First-principles data

G₀W₀@r2SCAN predicts that NaBiO2 (space group C2/c, monoclinic) (gap: G0W0) has a calculated minimum direct G0W0 band gap without excitonic effects of 2.54 eV.